Computed values

r2SCAN meta-GGA gives a (010) slab of orthorhombic Hf5Zn (Cmmm, no. 65) (6.5 Å film) an electron work function of 3.83 eV. HSE06 hybrid DFT gives the (010) surface of ScZr2Au6 (C2/m) (23.0 Å film) an electron work function of 4.50 eV.